- ordered In0.5Al0.5N [Cm]: DFT-LDA calculated largest E_g near the Fermi energy 1.373 eV, calculated energy gap between occupied and unoccupied states 1.373 eV; vs experimental value: In0.5Al0.5N (alloy, wurtzite, P63mc): optical gap 2.56 eV (film, sputtered on sapphire, degenerate n-type 10^20-10^21 cm-3, Burstein-Moss shifted)
- Ga4AlAs3Sb2 [R3m]: PET-OMat-S (machine-learned potential) elastic constant C44 29.44 GPa, isotropic Poisson ratio (VRH) 0.244, empirical-model Hv 4.834 GPa, polycrystalline longitudinal elastic wave velocity v_l 4.399 km/s, aggregate shear-wave velocity V_S 2.561 km/s, Θ_D (elastic) 284.3 K
- Sr2CrO3 [Immm]: r²SCAN net magnetization 0.67 μB per atom
- ordered Hf0.5Ti0.5N [P63/mmc]: PET-OMAD-S (machine-learned potential) bulk modulus 246 GPa
- LaAt3, Se_At (2-fold site) in a sheet, 1 out of 24: DFT-LDA (remark: doubtful) WF 5.77 eV
- Mg3ZnO4 [P-43m], N substituting for O, 1 in 16: RS-DDH (remark: doubtful) calculated largest E_g near the Fermi energy 2.100 eV
- Ti3RuZn2 [P4/mmm], (101) surface, d_slab = 8.8 Å: WC WF 3.84 eV
- HgP2 [Cm], Sb_P (site 2 of 2), 1 out of 24: HISS calculated largest E_g near the Fermi energy 0.779 eV, calculated energy gap between occupied and unoccupied states 0.779 eV
- Pt5GaP [P4/mmm], neutral Pt interstitial, 28-atom cell: MS-PBEl density of states within about 0.4 eV of the Fermi energy 0.346 states/eV per atom
- Ta4AlGe [I422], (100) surface, 6.2 Å film: GGA-PBEsol WF 3.98 eV
- VMoC [P3m1], (11-20) surface, d_slab = 7.4 Å: r²SCAN WF 3.88 eV
- Ru2CuAl3 [P4/nmm], (100) surface, d_slab = 10.6 Å: r2SCAN+SOC (remark: doubtful) density of states within about 0.2 eV of the Fermi energy 0.389 states/eV per atom
- BaAgCuSe2 [Cmme]: r²SCAN formation energy -1.00 eV/atom
- PtPdAgB [R3m]: r2SCAN+D3(BJ) density of states within about 0.4 eV of the Fermi energy 0.220 states/eV per atom
- MgPd4In3 [I4/mmm], Zn substituting for Mg, 1 in 4: r²SCAN cell length a 4.595 Å, c-axis lattice parameter 12.82 Å, ⟨d⟩ from the doped site to its 8 NNs 2.732 Å, relative change in mean atomic volume -0.617 %
- Ta2Nb2Ru [I4/mmm], Ti substituting for Ta, 1 in 10: rev-vdW-DF2 (remark: doubtful: it includes the strain energy of another functional's geometry) substitution energy -0.27 eV
- ordered Ba0.75Ca0.25 [P-6m2], (11-20) surface, d_slab = 8.4 Å: r²SCAN (remark: doubtful: a label or description may not fit the structure that was computed) WF 2.36 eV
- Ta2CN [P-3m1], F_N, 1 out of 8: GGA-PBEsol density of states within about 0.4 eV of the Fermi energy 0.432 states/eV per atom
- Cd7HgS4Se4 [P1], neutral S vacancy (site 2 of 4), 32-atom cell: r²SCAN calculated largest E_g near the Fermi energy 1.631 eV, calculated energy gap between occupied and unoccupied states 1.631 eV
- AgSn2TeSe3 [R-3m], neutral Se_Ag, 28-atom host supercell: OFR2 density of states within about 0.4 eV of the Fermi energy 0.364 states/eV per atom
- In2Ga2S3Se [Cm], nanosheet, 1L nanosheet: r2SCAN+D3(BJ) (remark: doubtful) E_vac − E_CBM 4.10 eV
- Zr2ZnAl [I4/mmm]: HISS density of states within about 0.2 eV of the Fermi energy 0.599 states/eV per atom, average band velocity magnitude at E_F 4.287 10⁵ m/s
- ordered Hf0.8Ti0.2N [I4/m], (100) surface, d_slab = 10.6 Å: HSE density of states within about 0.2 eV of the Fermi energy 0.315 states/eV per atom
- In2Al3PAs4 [Cm]: r²SCAN formation energy -0.54 eV/atom